F⁻ + SiF3(NH3)⁺ ion-pair channel of gas-phase SiF4(NH3) under electron impact by PBE0-D3(BJ)//ωB97X-D3(BJ) (remark: not checked against measurements) => thermodynamic threshold energy at 0 K 8.97 eV
vacancy-compensated La-doped Pca2₁ HfO2, La on 6.25% of cation sites and vacancies on 1.56% of O sites, (111) film at +1% biaxial strain, one quasi-random Hf30La2O63 cell by r2SCAN meta-GGA (remark: not checked against measurements) => average low-frequency dielectric constant at constant strain 24.2, εzz^S (static, z along the film normal) 23.2, orientationally averaged ε∞ 4.67, low-frequency dielectric constant along [100], the long axis, at constant strain 21.0, ε22^S (static) 25.5, clamped static relative permittivity along the polar axis c 26.0
β-phase Si3N4 (0001) surface with areal densities of 6.0 NH2/nm² and 6.0 NH/nm², band of the symmetric C-H stretch of CH3 bonded to Si (one mode per cell) at the reacting site after the step N-H* + SiMe2(NMe2)2 → N-SiMe(NMe2)2* + CH4, 1.5 nm² cell by r²SCAN+rVV10 (remark: such values missed their lab check in r2SCAN+rVV10; the product may have lower forms) => ω_harm 3005 cm⁻¹, 0→1 transition wavenumber (Morse oscillator estimate) 2876 cm⁻¹, harmonic frequency with H replaced by D 2159 cm⁻¹
Rh thermal ALD on Rh(111) with RhH(PF3)4 as the precursor and N2O as the co-reactant, doses: 10 Pa for 2 s then 100 Pa for 10 s, with 5 s purges by a mean-field microkinetic model on optB88-vdW//rev-vdW-DF2 (worse than guessing on published processes) (remark: this model missed its lab check; unlimited, CVD-like growth from an endless supply of gas, with solid Rh2P favoured; the precursor alone deposits more if its residues can form a compound) => net Rh GPC at 200 °C 71 atoms/nm²
the gas-phase ion-pair formation e⁻ + MoOCl(OH) → MoOCl⁺ + OH⁻ + e⁻ by CCSD(T)//ωB97X-D3(BJ) (remark: not checked against measurements; some of this molecule's thresholds have a large triples correction) => thermodynamic threshold energy at 0 K 11.11 eV
clean Ru(0001), reaction Hf(NMe2)4 → C8H23HfN4* + H* (by C-H scission; Hf(NMe2)4 = tetrakis(dimethylamido)hafnium) at a full inhibitor layer of pyridine (bound by pyridine → pyridine*; 2.5 per nm²), 1.57 nm² cell, gas at 10 Pa by transition-state theory on rev-vdW-DF2//r²SCAN+rVV10 (remark: not checked against measurements; an unconfirmed saddle; the inhibitors move aside, over an unknown barrier; with estimated vibrations) => kB T² d ln k/dT for the reaction from the adsorbed state at 250 °C 0.94 eV, log10 of the surface reaction rate constant relative to the adsorbed state, k in s⁻¹, T = 250 °C -0.5, lg(k_rev/s⁻¹), T = 250 °C 9.7, log10 of the reactive sticking probability at 250 °C -13.2
interstitial O in amorphous In-Ga oxide (In:Ga = 1:5), at a site where it rests at charge 0 as a peroxide ion, with O bonded to Ga at 1.93 Å, Ga at 2.01 Å, and O bonded to Ga at 1.94 Å, Ga at 2.18 Å, Fermi level at the conduction band minimum, against ½O2 by HISS (remark: a learned potential made the glass; not checked against measurements, and a related check on crystals missed; one site in one model) => defect formation energy, q = 0 0.93 eV, defect formation energy, q = -2 -2.76 eV
clean NiAl(110), surface Al atom (bonded to 6 Ni and 4 Al, and to O of the adsorbate; 0.1 Å above the adsorbate-free surface's top heavy atom) beside intact adsorbed NO, coverage 1.08 per nm² by r²SCAN ΔSCF on r²SCAN+rVV10 geometries (remark: its lab check passed, but had no case like this) => Al 2p3/2 CLS relative to the substrate component 0.63 eV, ΔBE_initial(Al 2p3/2) vs. substrate peak 0.58 eV, Al 2p3/2 core-level shift from the substrate line (final-state part only) 0.05 eV
C (Fd-3m), Se on C's site, charge +2, atom: C with 3 C at 1.52 Å and 1 Se at 1.78 Å, 1.8 Å from the defect by HSE06 ΔSCF on r²SCAN geometries (remark: such values missed their lab check) => C 1s XPS chemical shift relative to the defect-free host 2.67 eV
single Ru-for-Mo substitution 5.0 Å under the terminating Si plane of tetragonal MoSi2(112) by BEEF-vdW on rescaled rev-vdW-DF2 geometries (remark: the same calculation in rev-vdW-DF2 missed its lab check on pure metals) => E_sub (Ru replacing Mo, solid Ru and Mo as references) 0.04 eV
the aqueous cleavage of the Ga-As bond of Ga(OH)2(H2O)-AsH2 (a cluster model of GaAs) by OH⁻, 6 further explicit waters, etchant at 1 mol/L, hydrolysis by r²SCAN-D4/SMD//B3LYP-D4 (remark: this method missed its lab check; rough, as its top isn't a saddle; the metal has fewer neighbors than in many solids, so may react far more easily than its film; the metal may hold too few waters; ωB97M-V's barriers on metals are below measured ones) => activation free energy at 25 °C (largest rise from the reactants or any earlier minimum) 73.4 kJ/mol, log10 of the Eyring rate constant per bond (s⁻¹) at 25 °C and 1 M etchant -0.1
amorphous InGaZnO4 of low density (5.53 g/cm³), Ga atom (bonded to 4 O at 1.82 to 1.87 Å) (the 2nd highest in coupling of 3 such), defect-free, quenched sample 1 by LAK on r²SCAN geometries (remark: such values missed their lab check; a learned potential made the glass) => ⁷¹Ga quadrupole coupling constant (C_Q) 12.8 MHz
GaAs (F-43m) with Si on 3.12% of the As sites (6.9×10²⁰ cm⁻³), periodic array of neutral dopants, at the undoped r2SCAN lattice, no spin-orbit coupling by TASK on r²SCAN geometries (remark: not checked against measurements) => Fermi level penetration into the valence band (rigid bands of the pure host, same hole density) 0.236 eV, density of states at EF with the host bands unperturbed and EF shifted to give the same hole concentration 4.6e+21 per eV per cm³
tungstenite (WS2) (P63/mmc), strontium replacing tungsten (Sr_W), in the growth that favours it most, with chemical potentials relative to the elements of -4.94 eV for Sr and -2.74 eV for W by r²SCAN+rVV10 with HSE06 band edges (remark: not converged with the cell's size; a lower state may be missing; not checked against measurements) => formation energy at the VBM for charge state -1 6.49 eV, formation energy at the VBM for charge state -2 7.34 eV, defect formation enthalpy with the Fermi energy at midgap 5.70 eV
B interstitial at the coincidence-site-lattice interface between tetragonal MoSi2(110) and Ti-terminated TiN(111), one solute atom per 0.71 nm², matched at 4:9 surface cells, rotated by 0.1°, TiN strained by 0.9% and 0.6% by r2SCAN meta-GGA (remark: not checked against measurements; an idealized interface, with no sites tried inside the TiN; the conductor would break within itself first) => E_seg^FS, interstitial solute from bulk MoSi2 to the TiN fracture surface (negative = bound) -1.69 eV
WSi2 (I4/mmm), C11b structure, in tension along [100], other stresses relaxed by r2SCAN meta-GGA (remark: not checked against measurements; approximate; only a few wavevectors were tested) => σ_true at first loss of stability (by phonon softening) 38.3 GPa, nominal tensile strain at the onset of instability 13.5 %
originally bare cubic-phase TaN(100) in which 2.6 N per nm² were replaced by 3 F apiece, 0.77 nm² cell by r²SCAN+rVV10 (remark: from a provisional projection; r2SCAN+rVV10's magnetism here may be an artefact; the starting surface has a lower form) => baseline mean ICOHP per surviving Ta–N back bond, prior to modification, surface Ta that goes on to bond 1 added F -4.10 eV, mean ICOHP of remaining tantalum–nitrogen back bonds after the modification at surface Ta attached to 1 added F -3.81 eV
Al(Me-amd)(CH3)2 adsorbed on Ni(111), Me-amd: N,N'-dimethylacetamidinate by rev-vdW-DF2 => shortest Al–Ni bond length between adsorbate and surface 2.52 Å, shortest N–Ni bond length between adsorbate and surface 1.94 Å, Al–C bond length in the adsorbate 2.00 Å, Al–N bond length in the adsorbate 2.06 Å, largest C-N bond length inside the adsorbate 1.48 Å, C–C bond length in the adsorbate 1.50 Å
alpha-quartz SiO2 (P3221), Nb on Si's site, in its lowest form at each charge by DD-r²SCAN (remark: not checked against measurements) => lowest principal value of the elastic dipole tensor for q = +1, EF = E_VBM (positive = expansive) -0.8 eV, intermediate principal value of the elastic dipole tensor (positive = expansive) for charge state +1, Fermi level at the VBM 3.3 eV, maximum principal elastic dipole, charge +1, EF − E_VBM = 0 (positive for expansion) 5.6 eV
unimolecular decomposition of the isolated, weakly bound Ni(C2H4)(CO)3⁻ complex to Ni(CO)3⁻ and C2H4 by ωB97M-V//ωB97X-D3(BJ) (remark: not checked against measurements) => E_diss at 0 K 0.10 eV
amorphous indium-zinc oxide (1:3 In:Zn), O atom (bonded to 2 In and 2 Zn; 3.39 Å from the defect) at an O vacancy holding one H (charge -1; as H on metal; the missing O was bonded to 4 Zn; nearest metals Zn at 1.3 Å, Zn at 1.7 Å, Zn at 1.7 Å, Zn at 2.8 Å and In at 3.3 Å) by HSE06 on r²SCAN geometries (remark: such values missed their lab check; a learned potential made the glass; it may ionize in a larger cell; metals trap two of the electrons, and in HSE06 such forms are almost never as stable as charge +1; includes a lasting rearrangement of the glass) => nuclear quadrupole coupling constant C_Q of ¹⁷O -1.48 MHz
the gas-phase reaction SiMe(OMe)3 + NH3 → Si(NH2)(OMe)3 + CH4 by PBE0-D3(BJ) (remark: not checked against measurements; the barrier from the reactants' complex may be much higher) => one-step enthalpic barrier at 298 K, measured from the isolated reactants 194.7 kJ/mol, ΔS_act at 298 K, 1 bar (one step, reactants at infinite separation) -175 J/(mol K)
gaseous GaF(NH2), name: amidofluorogallium by ωB97M-V//ωB97X-D3(BJ) => Ga 4s component of the MO emptied upon vertical ionization 43 %, Ga 4p component of the MO emptied upon vertical ionization 21 %, N 2p component of the MO emptied upon vertical ionization 14 %, F 2p component of the MO emptied upon vertical ionization 10 %, ionized-orbital character not attributable to occupied free-atom shells (vertical ionization) 7 %, hole-orbital RMS radius (vertical ionisation) 1.7 Å
surface reaction Ir(CH2CHCH2)(CO)3(ads) + O(ads) → Ir(CO)3(ads) + CH2CH(CH2)O(ads) on Ir(211) by harmonic transition-state theory on RPBE//rev-vdW-DF2 (remark: the barrier may be far too high, as the path may not begin at the reactant's lowest pose; only an estimate, as no saddle converged; further bonds break past the saddle) => log₁₀(k1/s⁻¹), forward step, per site with θ = 1 for each adsorbed reactant, T = 200 °C -5.6, log₁₀(k1/s⁻¹), forward step, per site with θ = 1 for each adsorbed reactant, T = 300 °C -2.2, log₁₀(k1/s⁻¹), forward step, per site with θ = 1 for each adsorbed reactant, T = 400 °C 0.2, log10 of the reverse rate constant in s⁻¹ at 300 °C, per site at unit coverages -12.6
clean W(110), MoOF4 adsorbed on a full inhibitor layer of bis(dimethylamino)dimethylsilane (bound by SiMe2(NMe2)2 → SiC4H12N* + C2H6N*; 1.3 per nm²), 1.48 nm² cell by transition-state theory on optB88-vdW//r²SCAN+rVV10 (remark: not checked against measurements; with estimated vibrations) => Arrhenius parameter Ea of molecular desorption at 400 °C 1.35 eV, lg(k_des/s⁻¹), molecular desorption, T = 250 °C 4.6, lg(k_des/s⁻¹), molecular desorption, T = 400 °C 7.6, lg(k_des/s⁻¹), molecular desorption, T = 550 °C 9.4
NiSi2 (Fm-3m), random distribution of interstitial nitrogen, 5.8 per 100 lattice sites, atoms at rest, averaged over directions by LDA + Kubo-Greenwood on PBEsol geometries (remark: not checked against measurements; not fully relaxed) => ρ0 107 μΩ-cm, ρ_res/c (c = defect concentration) 18 μΩ cm per % of sites
Lu–Ir pair (neutral atoms, isolated), lowest electronic state found, relative to the separate atoms by scalar-relativistic CCSD(T) (remark: not checked against measurements; lacks spin-orbit coupling, which matters here) => pair interaction energy at an interatomic distance of 1.1 Å 159.2 eV, pair interaction energy at an interatomic distance of 1.6 Å 7.868 eV, pair interaction energy at an interatomic distance of 1.8 Å -1.288 eV, pair interaction energy at an interatomic distance of 2 Å -4.382 eV
gaseous Fe(CO)(NO)2, name: carbonyldinitrosyliron by B2GP-PLYP-D3(BJ)//ωB97X-D3(BJ) (remark: not checked against measurements) => vertical IP 7.75 eV, IE_ad 7.56 eV, electron affinity (vertical) 0.70 eV, adiabatic electron affinity 1.24 eV, E(neutral) − E(anion) at the anion's equilibrium geometry 1.29 eV
gas-phase ligand exchange Ru(Me-amd)2(CO)2 + Si2H6 → RuH(Me-amd)(CO)2 + CH3NC(CH3)N(CH3)SiH2SiH3, Me-amd: N,N'-dimethylacetamidinate by PBE0-D3(BJ)//ωB97X-D3(BJ) (remark: not checked against measurements) => TS enthalpy at 298 K relative to separated reactants (singlet pathway, step 2 of 2) 63.7 kJ/mol
cubic Y2O3 (Ia-3), vacancy of Y, charge +1, spin 1, on the Y site with 6 O at a mean 2.28 Å, about C1 symmetry, nucleus: O with 1 O at 1.32 Å and 2 Y at 2.58 to 2.62 Å, 3.84 Å from the atom with the most spin, mean of 2 alike by PBEsol on HSE06 geometries (remark: the state is in doubt) => ¹⁷O A_iso -11.0 MHz, anisotropic ¹⁷O hyperfine coupling constant b (A∥ = a + 2b) -37.4 MHz, site spin magnetisation (Voronoi-cell integration) 0.461 electrons
a single Ru adatom on Cu(100) under 1.5% of biaxial tension by transition-state theory on RPBE with r²SCAN+rVV10's prefactor (remark: not checked against measurements) => jump rate per path along the easiest diffusion direction at 25 °C 0.11 s⁻¹, jump rate per path along the easiest diffusion direction at 100 °C 58 s⁻¹, jump rate per path along the easiest diffusion direction at 250 °C 73000 s⁻¹, jump rate per path along the easiest diffusion direction at 400 °C 3.8e+06 s⁻¹
the aqueous equilibrium [MnF5]²⁻ + F⁻ ⇌ [MnF6]³⁻ by PBE0-D3(BJ)/SMD//B3LYP-D4 with no outer waters (remark: the same calculation in ωB97M-V/SMD missed its lab check; the method's mean absolute error on like measurements is 8.8 log units) => base-10 logarithm of the binding constant K at 25 °C -0.8